| compound | symmetry | system | functional | remark | surface energy [J/m²] |
|---|---|---|---|---|---|
| Be1 Cl3 Rb1(010) slab | Cmc2<sub>1</sub>, #36 | 13.7 Å thick | WC | doubtful: it includes the strain energy of another functional's geometry | 0.09 |
| Al3 Co1 Rh1 Ru1(11-20) slab | P3m1, #156 | 4.1 Å thick | MACE-MPA-0 (machine-learned potential) | - | 2.10 |
| Ga1 Rh1 Zr4(100) slab | I422, #97 | 6.6 Å thick | HSE12 | doubtful: it includes the strain energy of another functional's geometry | 1.86 |
| Ag6 Al1(0001) slab | R-3, #148 | 11.6 Å thick | HISS | doubtful: it includes the strain energy of another functional's geometry | 0.91 |
| Cd2 Mg1 O3(100) slab | Cmc2<sub>1</sub>, #36 | 15.8 Å thick | HSE | - | 0.90 |
| Co2 Ge2 La2 N1(010) slab | C2/m, #12 | 9.8 Å thick | HSE | doubtful: it includes the strain energy of another functional's geometry | 1.40 |
| V5Ir | Cmmm | (010) surface, 12.5 Å film | r²SCAN+SOC | - | 3.29 |
| Rh1 Ru3(100) slab | Imm2, #44 | 6.7 Å thick | r²SCAN | - | 3.37 |